Calculated properties

cubic Cs4Mg7In2Sn2Sb12 [P23, No. 195] was studied in r2SCAN+rVV10, where its calculated electronic band gap equals 0.00 eV.

Within r2SCAN+D4, monoclinic TiSe5 [P21/m, No. 11] is found to have a mass density of 4.27 g/cm³, a formation energy ΔEcp relative to the most competing phases of 29 meV atom⁻¹ and a DOS at the Fermi level of 0.00 per eV per atom.

monoclinic Na2SnGeI3Br3 [P21/m, No. 11] was studied in r2SCAN, of the electrons alone, at long wavelengths, where its Δn equals 0.295 and its refr. index equals 2.108.

Within r2SCAN meta-GGA, tetragonal Sc2HfTaRu4 [P4/mmm, No. 123] is found to have a phonon-limited resistivity at 300 K along the most conductive direction (r2SCAN) of 4.30 micro-ohm cm, a resistivity ratio of the least conductive to the most conductive direction at the r2SCAN level of 1.03, a phonon contribution to the resistivity at 77 K (Ziman formula, r2SCAN meta-GGA) of 0.61 micro-ohm cm, a temperature coefficient of resistivity (TCR) due to electron-phonon scattering at 300 K, calculated with r2SCAN of 0.369 % per K, a Drude mean free time of electrons at 300 K from the r2SCAN functional of 45.5 fs and a r2SCAN plasma frequency of 4.98 eV.

rhombohedral K2Cu3S2Br [R-3m, No. 166] was studied in r2SCAN+rVV10, where its V/N equals 25.7 Å³/atom.

Within r2SCAN+DMFT at 600 K with no U on the anions, orthorhombic Sc2TiN3 [Immm, No. 71] (double counting: following, bands: r2scan, kelvin: 600, wavelength: 633) is found to have a paramagnetic gap from the DMFT optics calculation of 0.0 eV, a R(633 nm) from DMFT of 8 %, a DMFT-calculated linear absorption coefficient for 633 nm light of 11.7 per μm, a DMFT optical conductivity integrated up to 0.5 eV, normalized to the band-structure value of 99 %, an α_sol (flat metal surface, DMFT) of 50 % and a DMFT luminous transmittance of a 10 nm thick metallic film of 77 %.

Within r2SCANh, orthorhombic Bi2Sn2O7 (bismuth stannate) [P212121, No. 19] is found to have a high-frequency dielectric constant ε∞ of 4.67, a min ω_opt(Γ) of 31 1/cm and a maximum zone-center phonon frequency with LO-TO splitting of 747 1/cm.

Within r2SCAN+rVV10, the (001) surface of MoTe2 [Pmn21] is found to have a specific surface energy of 0.18 J m⁻².

tetragonal La3RuN5 [I4/mcm, No. 140] was studied in r2SCAN+rVV10, where its calculated electronic band gap equals 0.00 eV.

LiGa6Si [R-3m] (temperature: 900, bands: hse06, carriers: electrons, doping: 19) was studied in strained cells' levels (r2SCAN, without spin-orbit coupling), where its electron deformation potential equals 2.1 eV.

Tl2LaSbS4 [C2] was studied in DD-RSH-CAM with spin-orbit coupling, where its offset of the lowest direct gap above the band gap calculated with DD-RSH-CAM equals 0.09 eV.

Within r2SCAN+rVV10, tetragonal Bi2Ti2O7 (bismuth pyrotitanate) [I-42d, No. 122] is found to have a magnetization M of 0.00 μ_B/atom.

InBr [Cmcm] was studied in r2SCAN meta-GGA, where its mass density equals 4.97 g/cm³, its formation energy ΔEcp relative to the most competing phases equals -25 meV atom⁻¹ and its cohesive energy of the solid equals 2.63 eV atom⁻¹. In the lab, it shows a density of 4.96 g/cm³ (orthorhombic, 298 K).

Within r2SCAN meta-GGA, hexagonal AgCd3 [P63/mmc, No. 194] is found to have an rms electron velocity at the Fermi level of 14.11 10⁵ m/s, a plasma energy along the a direction of 7.98 eV, an ωp (E ∥ b) of 7.98 eV and a plasma frequency ωp along c of 7.87 eV.

Within HSE06 hybrid DFT, SiSe [Cmc21] is found to have a calculated minimum direct band gap of 1.06 eV.

Within r2SCAN meta-GGA, orthorhombic GdAl(BO3)2 [Ibam, No. 72] (temperature: 300) (remark: without scattering by spins) is found to have a lattice contribution to the thermal conductivity at 300 K, maximized over direction (Boltzmann equation, r2SCAN functional) of 6.30 W/mK, a r2SCAN-BTE orientationally averaged lattice thermal conductivity at 300 K in the isotopically pure limit of 5.49 W/mK, a BTE-calculated LTC along the a axis at 300 K using r2SCAN of 6.30 W/mK, a phonon thermal conductivity along b at 300 K from r²SCAN Boltzmann transport calculations of 4.31 W/mK and a c-axis κ_lat at 300 K from first-principles Boltzmann transport (r²SCAN) of 5.65 W/mK.